Calculated properties

Crystal, Symmetry, Functional, Remark, net spin moment [μB per atom]
MgNbRuIn, F-43m, r2SCAN+rVV10, -, 0.00
CaLa2Te4, "I-42d, #122", r2SCAN+rVV10, -, 0.00
SbAs, "P63mc, #186", r2SCAN, -, 0.00
PtSn3S8, "P2/m, #10", HSE06+D3, -, 0.00
In2Sn, "P-3m1, #164", rev-vdW-DF2, -, 0.00
Zr3Mn2Co6GeSb4, "R3m, #160", r2SCAN, the magnetic order is undecided, 0.53
FeAlV2O8, "P-1, #2", r2SCAN+U, -, 0.00
ScHO, "P21/c, #14", HSE06, -, 0.00
Ba9Cd4Sb8Te, "Pbam, #55", r2SCANh, -, 0.00
Gd3CuO6, "P-1, #2", r2SCAN+U, -, 0.00
BiSc4O5, I-4m2, r2SCAN, -, 0.00
FeSbSe, P21/c, r2SCAN+rVV10, -, 0.00
Ti5ZnB3N2, Cmcm, PBEsol, -, 0.00
Pd5AgHg2, "I4/mmm, #139", r2SCAN, -, 0.00
zeta-Nb4C3, -, r2SCAN, -, 0.00
RbNi2CoO6, "C2/m, #12", r2SCAN+U, -, 0.00